First-principles data

Calculations on rhombohedral FeNi$_{2}$TeO$_{6}$ in R3 with PBE yield a V/N of 10.9 Å³/atom.

With PBE+D3(BJ), we obtain for tetragonal CuSn$_{3}$O$_{4}$ in P4mm (+0.8% biaxial strain in the (001) plane) a near-Fermi-level density of states (DOS, window half-width ≈ 0.2 eV) of 0.223 states/eV per atom, an E$_{strain}$ of 1.167 meV atom⁻¹ and an average in-plane normal stress (+ tensile, − compressive) of 1.502 GPa.

With PBE, we obtain for cubic carbon in Fd-3m (+1% biaxial strain in the (111) plane) an E$_{strain}$ of 3.554 meV atom⁻¹ and an average in-plane normal stress (+ tensile, − compressive) of 11.99 GPa.

With PET-OMat-S (machine-learned potential), we obtain for hexagonal Mn$_{3}$Fe$_{3}$Sn$_{2}$ in P-6m2 an elastic stiffness constant C$_{44}$ of 53.00 GPa, a Poisson's ratio from the Hill-averaged bulk and shear moduli of 0.121, a polycrystalline longitudinal elastic wave velocity v$_{l}$ of 3.969 km s⁻¹, a v$_{t}$ (polycrystal) of 2.606 km s⁻¹ and a Debye temperature Θ$_{D}$ from the average sound velocity of 350.6 K.